Calculated properties

Formula	Space group	System	Functional	Remark	Surface energy [J/m2]
YGaAl(11-28)	#194	-	DFT (PBEsol)	-	1.35
MgZn4Te5	P3m1	(11-20) surface	r2SCAN+rVV10	-	0.39
tetragonal MoB(112)	-	-	DFT (r2SCAN)	-	2.72
YTaB4(10-12)	#191	-	DFT (r2SCAN)	-	2.50
La2O2Te	I4/mmm	(102) surface	r2SCAN+rVV10	-	0.94
RuBeSi	Fdd2	(010) surface	DFT (r2SCAN)	-	2.28
MgRuN2(001)	#33	-	DFT (r2SCAN)	-	1.24
NaNbSb2O6(100)	#205	-	r2SCAN+U	perhaps lowered by a distortion	0.78
LaGaGeO5(201)	#55	-	DFT (r2SCAN)	-	1.07
SnPo(210)	#225	-	r2SCAN+rVV10	-	0.38
MoReS3Cl(012)	#2	-	r2SCAN+rVV10	-	0.56
LiLuMg18Se16S4	P3m1	(0001) surface	DFT (r2SCAN)	-	0.25
TlSn2Br5	Pna21	(210) surface	r2SCAN+rVV10	-	0.25
Mg2HgCdZn2As4	I41cd	(110) surface	DFT (r2SCAN)	-	0.55
Na2CaTi3W3FeCo5As9(0001)	#157	no spin	DFT (r2SCAN)	may be polar	0.83
CsAgF2(101)	#123	-	DFT (r2SCAN)	-	0.21
Cs2RbBiTe3(210)	#198	-	r2SCAN+rVV10	-	0.28
WSiC2(10-11)	#186	-	DFT (r2SCAN)	-	2.29
Li2Cu5S5	C2	(10-2) surface	DFT (PBEsol)	-	0.48
MgBeH4(310)	#141	-	r2SCAN+rVV10	-	0.53
MnRuSn(111)	#216	-	DFT (r2SCAN)	-	1.21
Hf3O(11-23)	#167	-	DFT (r2SCAN)	-	1.99
delta-MoN(30-31)	#186	-	DFT (r2SCAN)	-	2.44
Ca2Sc4SiS5(11-2)	#10	-	DFT (r2SCAN)	-	0.63
Ba2FeSbO6	Fm-3m	(211) surface	r2SCAN+U	-	1.23
Rh3Sn2Bi(20-23)	#191	-	DFT (r2SCAN)	-	1.32
chalcopyrite ZnSnAs2	I-42d	(102) surface	DFT (r2SCAN)	-	0.70
Ca2SnO4(010)	#26	-	DFT (r2SCAN)	-	1.38
SrMg2N2(103)	#62	-	DFT (r2SCAN)	may be polar	1.10
U2Fe2C3	C2/m	(20-1) surface	DFT (r2SCAN)	-	2.21
Cu4Se5S(100)	#59	-	DFT (r2SCAN)	-	0.28
InTe(20-21)	#194	-	r2SCAN+rVV10	-	0.44